Computed values

With ΔSCF r2SCAN with transition dipole from the orbitals, we obtain for OV⁰ in strained 3C-SiC with ε = (+0.5%, +0.5%, −2%) a radiative lifetime of 32.6 ns.

With r2SCAN+rVV10, we obtain for a (001)-oriented surface of TlHgAsS3 [Cmce] a semilocal ionisation energy of 4.78 eV and a semilocal electron affinity of 3.25 eV.

Calculations on alpha-NaFeO2-type SrHfN2 with r2SCAN yield a theoretical least direct gap of 1.23 eV.

With RPBE, we obtain for a (001)-oriented surface of praseodymium zirconium germanide PrZrGe [I4/mmm] (remark: on (001), nearest to Ge and Pr) a barrier to splitting gaseous NH3 in RPBE of 0.49 eV, a barrier to splitting adsorbed NH3 in RPBE of 1.00 eV and a transition-state energy for splitting NH3 in RPBE of 0.49 eV.

Calculations on the cesium lithium hydride CsLiH2 [Cmce] with r2SCAN yield a net magnetic moment of 0.0 μB per atom.

With r2SCAN, we obtain for the nickel indium antimonide Ni6InSb [Fm-3m] a density of 9.75 g/cm³, a cohesive energy of 4.19 eV/atom and a states at Fermi level of 0.627 per eV per atom.

Calculations on Ga2CrGeO8 [Amm2] with r2SCAN yield a net magnetic moment of 0.0 μB per atom.

With r2SCAN+rVV10, we obtain for CsSb4O6Cl [P6/mmm] a net magnetic moment of 0.0 μB per atom.